DFT results

K6BaBr8 (potassium barium bromide) (space group Fm-3m); PBE0; DFT-PBE0 energy gap E_g 6.47 eV
CdP4Si2Sr (space group I-4); DFT-r2SCAN; E_f -0.5 eV atom⁻¹
Mg15MnSi8O32 (space group R-3m); r2SCAN0 (remark: the magnetic order is undecided); largest local moment 4.22 Bohr magnetons; μ_0M 0.11 T
C2CsN3 (space group Pbcm), (010) facet; DFT-r2SCAN; VBM depth below vacuum 6.2 eV
BaO3Te (space group P21/m), (001) facet, atoms: as cut, against: SiC; DFT-r2SCAN; semi-local DFT ionization potential (IP) 5.66 eV; semi-local DFT electron affinity (EA) 2.49 eV
AgCu3In4Te8 (silver copper indium telluride) (space group P1); HSE06 with spin-orbit coupling; calculated energy band gap 0.8 eV
Th2AgZnSi2 (space group P-6m2); r2SCAN+rVV10; average volume per atom 22 Å³ per atom
pyrochlore O7Sn2Tb2; DFT-HSE06 (remark: 4f levels left out); calculated E_g (direct) 4.54 eV; calculated band gap with SOC 4.52 eV
Ni7CrO16 (nickel chromium oxide) (space group P-3m1); r2SCAN+U+rVV10; modulus of rigidity 51 GPa; Young's modulus 128 GPa
Ca2PbN (space group P63/mmc), (10-10) surface; DFT-r2SCAN; E_vac − E_F 3.1 eV
Ti5RhSb2 (titanium rhodium antimonide) (space group I4/mcm); r2SCAN+rVV10 (remark: the magnetic order is undecided); magnetic moment per atom 0.0 μB per atom
Bi4C3Y10 (space group I4/mmm); DFT-r2SCAN; modulus of rigidity 41 GPa; Young's modulus 104 GPa
CaCu6O8 (calcium copper oxide) (space group Fm-3m), Al interstitial (Al(i)); DFT-r2SCAN; voltage on addition of one Al atom 1.76 V; ΔV on adding one Al atom 37.1 Å³; Al-induced change in net cell magnetic moment (one atom added) -0.74 Bohr magnetons
SrMg2As2 (strontium magnesium arsenide) (space group P-3m1), (20-21) facet; r2SCAN+rVV10; surface formation energy 0.9 J/m2
ZnHfO3 (space group R-3c), (11-26) surface; DFT-r2SCAN; surface formation energy 1.4 J/m2
MgMoN2 (space group P63/mmc); TASK; calculated difference between the minimum direct gap and the fundamental gap with the TASK functional 0.98 eV